Computed values

Calculations on an excess electron self-trapped as a small polaron in struvite (NH4MgPO4·6H2O) with r2SCAN+rVV10 (remark: no self-trapped carrier was found) yield a trapping energy E_trap of 0.00 eV. With r2SCAN with HSE06 band edges, we obtain for a N-on-Ga antisite (NGa) in GaAlN2 in Pmc2_1 a (2+/+) defect level above the top of the valence band of 0.92 eV, a (2+/+) defect level below the bottom of the conduction band of 3.46 eV, a (+/0) defect level above the top of the valence band of 2.21 eV, a (+/0) defect level below the bottom of the conduction band of 2.16 eV, a (0/-) defect level above the top of the valence band of 2.33 eV and a (0/-) defect level below the bottom of the conduction band of 2.05 eV. With r2SCAN+rVV10 with HSE06 band edges, we obtain for a Ba-site vacancy (VBa) in Ba3InSe4Br in I4/mcm (site 8h at 0.15 0.65 0, in the growth that favours it most) (remark: further charges may be stable) a defect formation energy at the valence band maximum (q = +2) of 0.07 eV, a defect formation energy at the valence band maximum (q = 0) of 1.36 eV, a defect formation energy at the valence band maximum (q = -1) of 2.08 eV and a defect formation energy at the valence band maximum (q = -2) of 2.98 eV. With r2SCAN, we obtain for Nb on Zr's site next to interstitial O in monoclinic ZrO2 in P21/c a pair binding energy for Nb(Zr) (q = +1) + O(i) (q = +1) → (Nb(Zr)–O(i)) (q = +2) (energy cost of separating the pair) of -0.14 eV, a pair binding energy for Nb(Zr) (q = +1) + O(i) (q = -2) → (Nb(Zr)–O(i)) (q = -1) (energy cost of separating the pair) of 0.50 eV and a pair binding energy for Nb(Zr) (q = 0) + O(i) (q = -2) → (Nb(Zr)–O(i)) (q = -2) (energy cost of separating the pair) of 0.11 eV. With r2SCAN with HSE06 band edges, we obtain for a Li-for-Zn substitution (LiZn) in spinel zinc indate (in the growth that favours it most) (remark: further charges may be stable) a defect formation energy at the valence band maximum (q = +1) of 2.69 eV, a defect formation energy at the valence band maximum (q = 0) of 2.06 eV and a defect formation energy at the valence band maximum (q = -1) of 2.74 eV. With HSE06, we obtain for the (011) surface of Ba6Mg7F26 in Immm (ending in BaF2 over F, BaF2 and Mg, from the bulk band edges) an electron affinity (EA) of -0.85 eV. With r2SCAN, we obtain for Ru2CrSn(100) surface in Fm-3m (top layer a half layer of Ru, then CrSn) a work function Φ of 3.66 eV. With HSE06, we obtain for TlIn3S5(001) surface in C2/m (top layer a half layer of In, then S, from the bulk band edges) an electron affinity (EA) of 3.62 eV. With r2SCAN with HSE06 band edges, we obtain for a S-site vacancy (VS) in Ga4SnS7 in Pc (site 2a at 0.36 0.42 0.69, in the growth that favours it most) an energy of defect formation with the Fermi level at the gap centre of 1.11 eV. Calculations on Bi3In5S12(10-1) surface in C2/m (top layer S, then S and In) with r2SCAN yield a vertical relaxation of surface sulfur (negative towards the centre of the slab) of -0.13 Å. With r2SCAN, we obtain for a disordered solid solution of Cr1.5Nb0.5B3 in Cmcm a site-averaged size of the atomic-sphere spin moment on chromium of 1.43 μ_B. Calculations on C on O's site in SrBe3O4 in P-62c (site 2d at 2/3 1/3 0.25) with r2SCAN with HSE06 band edges (remark: further charges may be stable) yield a (4+/3+) defect level above the top of the valence band of 0.99 eV, a (4+/3+) defect level below the bottom of the conduction band of 4.73 eV, a (3+/2+) defect level above the top of the valence band of 1.65 eV, a (3+/2+) defect level below the bottom of the conduction band of 4.07 eV, a (2+/+) defect level above the top of the valence band of 1.89 eV and a (2+/+) defect level below the bottom of the conduction band of 3.83 eV. With r2SCAN+rVV10, we obtain for Bi2ZnF12(011) surface in P-1 (top layer F, then F and F) a vertical relaxation of surface fluorine (negative towards the centre of the slab) of 0.09 Å. With r2SCAN, we obtain for Co6Al5Si(001) surface in Cmmm (top layer a half layer of Al, then 3 Co) an azimuthally averaged tensile surface stress of 3.3 N/m. With r2SCAN, we obtain for GaAl7O12(01-12) surface in R-3 (top layer a half layer of O, then 4 O and GaAl3) a surface energy γ of 2.23 J/m². With r2SCAN with HSE06 band edges, we obtain for a Si-for-Ge substitution (SiGe) in α-cristobalite germanium dioxide in P4_12_12 (in the growth that favours it most) a defect formation energy at the valence band maximum (q = 0) of 0.01 eV. Calculations on a Cl-for-Se substitution (ClSe) in InSiSe3 in P-31m with r2SCAN+rVV10 with HSE06 band edges (remark: further charges may be stable) yield a no. of unpaired electrons for defect charge +1 of 0.00 and a no. of unpaired electrons for defect charge 0 of 1. With r2SCAN with HSE06 band edges, we obtain for a F-for-O substitution (FO) in In(SeO3)(OH) in P-1 (site 2i at 0.35 0.88 0.31) (remark: further charges may be stable) a PL FWHM (300 K, hole capture, initial charge 0) of 0.81 eV. Calculations on an Al–As defect pair (AlSi–AsSi) in diamond cubic silicon in Fd-3m with r2SCAN yield a ΔE relative to the closest pair (lowest found, q = 0, d = 3.85 Å) of 0.51 eV, a ΔE relative to the closest pair (lowest found, q = 0, d = 4.52 Å) of 0.56 eV and a ΔE relative to the closest pair (lowest found, q = 0, d = 5.45 Å) of 0.59 eV. Calculations on the (010) surface of Cu2ZnGeSe2S2 in Fmm2 (ending in ZnGeS2 over Cu2Se2, from the bulk band edges) with HSE06 yield an electron affinity (EA) of 4.53 eV. With r2SCAN, we obtain for a disordered solid solution of Pd0.492Au0.508 in Fm-3m a heat of mixing of -79.3 meV per atom, a solid-solution interaction parameter W of -0.317 eV per shared site, a net spin moment ms of 0.00 μB per atom, a density of 15.61 g/cm³ and a relative volume deviation from Vegard's law of -0.2 %. With r2SCAN with HSE06 band edges, we obtain for N vacancy in Ca3PN in Pm-3m (in the growth that favours it most) (remark: further charges may be stable; The perfect crystal gains by a distortion that a defect or a carrier set off in another calculation, so it is probably unstable at 0 K, and these numbers are for the undistorted form) a defect formation energy at the valence band maximum (q = +3) of -0.91 eV, a defect formation energy at the valence band maximum (q = +2) of -1.17 eV, a defect formation energy at the valence band maximum (q = +1) of -0.26 eV and a defect formation energy at the valence band maximum (q = 0) of 1.37 eV. Calculations on LaGaOS2 in Pbcm with r2SCAN with HSE06 band edges (remark: only lower bounds) yield a p-type doping limit above the VBM of 0.28 eV and an n-type doping limit below the CBM of 0.82 eV. Calculations on Ba3Lu4O9(01-12) surface in R32 (top layer BaO, then O, from the bulk band edges) with HSE06 yield a valence band maximum below the vacuum level of 4.88 eV. Calculations on a native Br interstitial (Br(i)) in CuHgSeBr in Pmma with HSE06 yield a (+/0) defect level above the top of the valence band of 0.38 eV, a (+/0) defect level below the bottom of the conduction band of 1.43 eV, a (0/-) defect level above the top of the valence band of 1.33 eV and a (0/-) defect level below the bottom of the conduction band of 0.49 eV. Calculations on Gd3CuO6 in P-1 with r2SCAN yield a net magnetic moment μ of 0.00 μB per atom. With HSE06, we obtain for the (001) surface of GeS2 in P42/nmc (ending in S over Ge, from the bulk band edges) a valence band maximum below the vacuum level of 6.41 eV. Calculations on CdPd3O4(100) surface in Pm-3n (top layer a half layer of CdPd2, then PdO4) with r2SCAN yield a work function Φ of 4.30 eV. Calculations on O migration by the vacancy mechanism in Mg7NiO8 in P4/mmm (charge: -2, path: the easiest) with HSE06 on a learned potential's paths yield a migration energy barrier of 2.39 eV. With r2SCAN with HSE06 band edges, we obtain for a Mg-for-Al substitution (MgAl) in GaAl3N4 in Pm (site 1a at 0.5 0 0.33, in the growth that favours it most) (remark: further charges may be stable) an energy of defect formation with the Fermi level at the gap centre of 0.54 eV. Calculations on Zn vacancy in LaZnSbO in P4/nmm with DD-RSH-CAM yield a (0/-) defect level above the top of the valence band of 0.01 eV, a (0/-) defect level below the bottom of the conduction band of 0.78 eV, a (-/2-) defect level above the top of the valence band of 0.05 eV and a (-/2-) defect level below the bottom of the conduction band of 0.74 eV. Calculations on a Mg-for-Ho substitution (MgHo) in huntite-type holmium aluminum borate with r2SCAN with HSE06 band edges (remark: further charges may be stable) yield a ZPL of the conduction-band-to-defect transition (initial charge state 0) of 6.14 eV, a dFC (electron capture, initial charge state 0) of 1.33 eV, a mean energy of the phonons coupled to electron capture by a center of charge 0 of 100 meV, a lower-bound estimate of the Huang–Rhys parameter S for electron trapping in charge state 0 of 13.3, a configuration-coordinate crossing-point barrier for electron capture by the 0 charge state of 4.34 eV and a peak photon energy emitted if electron capture by the 0 charge state is radiative of 4.81 eV.